Computed values

Within a collision-limit estimate on PBE0-D3(BJ), the gas-phase reaction SeCl(NH2) → SeCl + NH2 (remark: not checked against measurements) is found to have a log10 of the upper limit to the high-pressure-limit rate constant (s⁻¹) at 200 °C of -10.9, a log10 of the upper limit to the high-pressure-limit rate constant (s⁻¹) at 300 °C of -6.0 and a log10 of the upper limit to the high-pressure-limit rate constant (s⁻¹) at 400 °C of -2.5.